Calculated properties

Crystal, Space group, Theory, Reflectance at a wavelength of 450 nm [%], Reflectance at a wavelength of 550 nm [%], Reflectance at a wavelength of 633 nm [%], Reflectance at a wavelength of 650 nm [%]
tetragonal HfZr3Pd12, "P4/mmm, #123", r2SCAN meta-GGA, 68, 63, 58, 58
rhombohedral In4GaSn2, "R-3m, #166", r2SCAN meta-GGA, 80, 75, 80, 81